| compound | symmetry | case | theory | remark | result |
|---|---|---|---|---|---|
| In$_2$SbP | I$\bar{4}$2d | - | HSE06+D3 | - | formation energy -0.19 eV/atom |
| Ta$_5$Co intermetallic | C2/m | (20$\bar{1}$) surface plane | r2SCAN | - | surface energy γ 2.60 J m⁻² |
| Li$_4$Hf$_3$S$_8$ (lithium hafnium sulfide) | R$\bar{3}$m | - | r2SCAN+rVV10 | - | modulus of rigidity 35 GPa; Young modulus 88 GPa |
| NbSi$_{23}$O$_{48}$ | P1 | - | r2SCAN | - | cell volume per atom 13.1 Å³ per atom |
| NbIrMoS7 | C2/m | (201) surface | r2SCAN+D4 | - | surface energy γ 0.27 J m⁻² |
| Pt17SiO36 | P-3m1 | - | optB86b-vdW | - | net magnetization 0.00 μB per atom |
| V$_6$CoIr intermetallic | Pm$\bar{3}$ | - | r2SCAN | - | volumetric mass density 8.93 g/cm³; decomposition energy (negative if stable) 13 meV atom⁻¹; cohesive energy of the solid 5.33 eV/atom; total DOS at the Fermi energy 0.56 per eV per atom |
| CsSmSiS4 | P212121 | interstitial Zn | r2SCAN+rVV10 | 4f moments left out | binding energy of a single interstitial Zn atom -1.99 eV; single-Zn insertion potential -1.00 V; effective volume of one added zinc atom 31.6 Å³; Δμ$_{tot}$ of the cell upon incorporation of a single Zn atom 0.00 μB |